low-density a-InGaZnO4 model with ρ = 5.53 g·cm⁻³, O atom (bonded to 1 In, 1 Ga and 2 Zn at 1.94 to 2.27 Å), defect-free, melt-quenched sample 4; LAK on r²SCAN geometries (remark: such values missed their lab check; a learned potential made the glass); ¹⁷O quadrupole coupling constant (C_Q) -3.78 MHz